{"formula": "Cs2NbF6", "sg": "P-3m1", "case": "V_Cs^{0}, vs. pure elements, 27 atoms/cell", "xc": "LAK", "remark": "doubtful: it includes the strain energy of another functional's geometry", "formation energy [eV]": 2.22}
{"formula": "ordered PtS0.5SeTe0.5", "sg": "Pm", "case": "V_Pt^{0} (next to 2 S, 3 Se and 1 Te), vs. pure elements, 24 atoms/cell", "xc": "PET-OMat-S (machine-learned potential)", "remark": "doubtful: it includes the strain energy of another functional's geometry", "formation energy [eV]": 1.75}
{"formula": "ordered MoS0.5Se0.25Te1.25", "sg": "Pm", "case": "V_Te^{0} (site 4 of 5), vs. pure elements, 24 atoms/cell", "xc": "PET-OMat-S (machine-learned potential)", "remark": "doubtful: it includes the strain energy of another functional's geometry", "formation energy [eV]": 2.16}
{"formula": "ordered In0.25Ga0.25Al0.5N", "sg": "Pm", "case": "V_N^{0} (next to 3 Al and 1 Ga), vs. pure elements, 32 atoms/cell", "xc": "PET-OMat-S (machine-learned potential)", "formation energy [eV]": 4.11}
{"formula": "LaYAl2O6", "sg": "R32", "case": "neutral O vacancy (5-fold site), 40-atom cell, from the pure elements", "xc": "DFT (PBE)", "formation energy [eV]": 6.25}
{"formula": "SiGe2N4", "sg": "P21/m", "case": "V_Ge^{0} (site 1 of 2), vs. pure elements, 28 atoms/cell", "xc": "DFT (PBEsol)", "formation energy [eV]": 9.44}
{"formula": "tetra-auricupride (AuCu)", "case": "V_Au^{0}, 32-atom simulation cell, Au-rich chemical potentials", "xc": "DFT (PBE)", "formation energy [eV]": 1.01}
{"formula": "Ba3ZrTi2O9", "sg": "Cmm2", "case": "neutral Ba vacancy (site 2 of 2), 30-atom cell, from the pure elements", "xc": "RPBE", "remark": "doubtful: it includes the strain energy of another functional's geometry", "formation energy [eV]": 7.55}